{"formula": "a-In-Zn-O (cation ratio In:Zn = 1:2)", "case": "Zn atom (bonded to 4 O at 1.90 to 2.01 Å), defect-free, quenched sample 3", "xc": "HSE06 on r2SCAN geometries", "remark": "such values missed their lab check; a learned potential made the glass", "⁶⁷Zn C_Q [MHz]": -17.3}
{"formula": "a-In–Ga–Zn–O with cation ratio In:Ga:Zn = 1:1:2", "case": "Zn atom (bonded to 4 O; 3.52 Å from the defect) at an O vacancy holding two H (charge 0; as two H on metals; the missing O was bonded to 1 In, 1 Ga and 2 Zn; nearest metals In at 2.1 Å, Zn at 2.1 Å, Zn at 2.1 Å, Ga at 2.5 Å and Zn at 3.4 Å)", "xc": "LAK on r2SCAN geometries", "remark": "such values missed their lab check; a learned potential made the glass; the sign means little, as η is near 1", "⁶⁷Zn C_Q [MHz]": -18.8}
{"formula": "a-In–Ga–Zn–O with cation ratio In:Ga:Zn = 2:1:3", "case": "Zn atom (bonded to 4 O; 2.48 Å from the defect) at interstitial H (charge -1; as a hydroxyl; nearest metals Zn at 2.5 Å, Zn at 2.6 Å, In at 2.8 Å, Ga at 3.0 Å and In at 3.2 Å)", "xc": "HSE06 on r2SCAN geometries", "remark": "such values missed their lab check; a learned potential made the glass; it may ionize in a larger cell; metals trap two of the electrons, and in HSE06 such forms are almost never as stable as charge +1; includes a lasting rearrangement of the glass", "⁶⁷Zn C_Q [MHz]": 24.0}
{"formula": "amorphous In-Ga-Zn oxide (In:Ga:Zn = 1:1:4)", "case": "Zn atom (bonded to 4 O at 1.91 to 2.05 Å), defect-free, quenched sample 5", "xc": "HSE06 on r2SCAN geometries", "remark": "such values missed their lab check; a learned potential made the glass", "⁶⁷Zn C_Q [MHz]": -17.6}
{"formula": "a-In–Ga–Zn–O with cation ratio In:Ga:Zn = 4:2:3", "case": "Zn atom (with a share of the trapped electrons; neighbours O at 1.91, 1.98 and 2.33 Å; nearest metal Ga at 2.50 Å; 1.72 Å from the defect) at an O vacancy (charge 0; the missing O was bonded to 1 In, 1 Ga and 2 Zn; nearest metals Ga at 1.5 Å, Zn at 1.7 Å, Zn at 2.1 Å, In at 2.4 Å and Zn at 3.4 Å)", "xc": "DFT-r2SCAN", "remark": "such values missed their lab check; a learned potential made the glass; the sign means little, as η is near 1", "⁶⁷Zn C_Q [MHz]": 28.7, "asymmetry ηQ of the quadrupole coupling tensor": 0.99}
{"formula": "amorphous Ga-Zn oxide (Ga:Zn = 1:2)", "case": "Zn atom (bonded to 4 O; 3.96 Å from the defect) at an O vacancy (charge +2; the missing O was bonded to 1 Ga and 2 Zn; nearest metals Zn at 1.7 Å, Ga at 2.6 Å, Zn at 3.1 Å, Zn at 3.2 Å and Ga at 3.3 Å)", "xc": "LAK on r2SCAN geometries", "remark": "such values missed their lab check; a learned potential made the glass; the sign means little, as η is near 1", "⁶⁷Zn C_Q [MHz]": 15.4}
{"formula": "amorphous Ga-Zn oxide (Ga:Zn = 1:5)", "case": "Zn atom (bonded to 4 O; 3.86 Å from the defect) at an O vacancy (charge 0; the missing O was bonded to 1 Ga and 2 Zn; nearest metals Ga at 1.5 Å, Zn at 1.5 Å, Zn at 2.2 Å, Zn at 3.2 Å and Zn at 3.6 Å)", "xc": "DFT-r2SCAN", "remark": "such values missed their lab check; a learned potential made the glass", "⁶⁷Zn C_Q [MHz]": -20.8, "asymmetry ηQ of the quadrupole coupling tensor": 0.64}
{"formula": "amorphous In-Zn oxide (In:Zn = 1:5)", "case": "Zn atom (bonded to 4 O; 3.90 Å from the defect) at interstitial H (charge -1; as H on metal; nearest metals Zn at 1.7 Å, Zn at 1.7 Å, Zn at 2.6 Å, In at 2.6 Å and In at 3.3 Å)", "xc": "DFT-r2SCAN", "remark": "such values missed their lab check; a learned potential made the glass; usually not the lowest form at this charge", "⁶⁷Zn C_Q [MHz]": 20.8, "asymmetry ηQ of the quadrupole coupling tensor": 0.65}
{"formula": "InGaZnO4 (amorphous, low density, 4.75 g/cm³)", "case": "Zn atom (bonded to 4 O; 3.28 Å from the defect) at an O vacancy holding two H (charge 0; as two H on metals; the missing O was bonded to 2 In, 1 Ga and 1 Zn; nearest metals In at 2.0 Å, Ga at 2.3 Å, Zn at 2.6 Å, In at 2.6 Å and Zn at 3.5 Å)", "xc": "DFT-r2SCAN", "remark": "such values missed their lab check; a learned potential made the glass; includes a lasting rearrangement of the glass", "⁶⁷Zn C_Q [MHz]": -18.0, "asymmetry ηQ of the quadrupole coupling tensor": 0.79}
{"formula": "a-In–Ga–Zn–O with cation ratio In:Ga:Zn = 1:3:6", "case": "Zn atom (bonded to 4 O; 3.18 Å from the defect) at an O vacancy (charge +2; the missing O was bonded to 1 Ga and 3 Zn; nearest metals Zn at 2.0 Å, Zn at 2.0 Å, Ga at 2.2 Å, Zn at 2.8 Å and Ga at 3.0 Å)", "xc": "DFT-r2SCAN", "remark": "such values missed their lab check; a learned potential made the glass; includes a lasting rearrangement of the glass", "⁶⁷Zn C_Q [MHz]": -19.0, "asymmetry ηQ of the quadrupole coupling tensor": 0.57}
{"formula": "a-Ga-Zn-O (cation ratio Ga:Zn = 1:1)", "case": "Zn atom (bonded to 4 O at 1.92 to 2.01 Å), defect-free, quenched sample 6", "xc": "HSE06 on r2SCAN geometries", "remark": "such values missed their lab check; a learned potential made the glass", "⁶⁷Zn C_Q [MHz]": -14.4}
{"formula": "amorphous In-Zn oxide (In:Zn = 2:1)", "case": "Zn atom (bonded to 4 O; to 5 O without the defect; 1.85 Å from the defect) at an O vacancy (charge +2; the missing O was bonded to 1 In and 3 Zn; nearest metals Zn at 1.8 Å, Zn at 2.0 Å, In at 2.7 Å, Zn at 2.7 Å and In at 3.3 Å)", "xc": "HSE06 on r2SCAN geometries", "remark": "such values missed their lab check; a learned potential made the glass", "⁶⁷Zn C_Q [MHz]": 17.1}
{"formula": "amorphous In-Zn oxide (In:Zn = 1:3)", "case": "Zn atom (bonded to 4 O at 1.88 to 1.96 Å), defect-free, quenched sample 6", "xc": "DFT-r2SCAN", "remark": "such values missed their lab check; a learned potential made the glass; the sign means little, as η is near 1", "⁶⁷Zn C_Q [MHz]": -14.6, "asymmetry ηQ of the quadrupole coupling tensor": 0.93}
{"formula": "a-In–Ga–Zn–O with cation ratio In:Ga:Zn = 2:1:2", "case": "Zn atom (bonded to 5 O at 1.97 to 2.23 Å), defect-free, quenched sample 6", "xc": "HSE06 on r2SCAN geometries", "remark": "such values missed their lab check; a learned potential made the glass", "⁶⁷Zn C_Q [MHz]": -19.7}
{"formula": "a-In–Ga–Zn–O with cation ratio In:Ga:Zn = 2:3:1", "case": "Zn atom (bonded to 4 O; 3.27 Å from the defect) at an O vacancy (charge 0; the missing O was bonded to 3 In; nearest metals In at 1.4 Å, In at 2.1 Å, In at 2.2 Å, Ga at 3.1 Å and Zn at 3.3 Å)", "xc": "LAK on r2SCAN geometries", "remark": "such values missed their lab check; a learned potential made the glass", "⁶⁷Zn C_Q [MHz]": 26.6}
{"formula": "amorphous In-Ga-Zn oxide (In:Ga:Zn = 5:1:6)", "case": "Zn atom (bonded to 4 O at 1.90 to 2.12 Å), defect-free, quenched sample 6", "xc": "DFT-r2SCAN", "remark": "such values missed their lab check; a learned potential made the glass", "⁶⁷Zn C_Q [MHz]": 28.1, "asymmetry ηQ of the quadrupole coupling tensor": 0.56}
{"formula": "a-Ga-Zn-O (cation ratio Ga:Zn = 5:1)", "case": "Zn atom (bonded to 4 O at 1.93 to 2.09 Å), defect-free, quenched sample 7", "xc": "HSE06 on r2SCAN geometries", "remark": "such values missed their lab check; a learned potential made the glass", "⁶⁷Zn C_Q [MHz]": 23.4}
{"formula": "a-Ga-Zn-O (cation ratio Ga:Zn = 2:1)", "case": "Zn atom (bonded to 4 O at 1.95 to 2.04 Å), defect-free, quenched sample 7", "xc": "DFT-r2SCAN", "remark": "such values missed their lab check; a learned potential made the glass", "⁶⁷Zn C_Q [MHz]": -15.8, "asymmetry ηQ of the quadrupole coupling tensor": 0.21}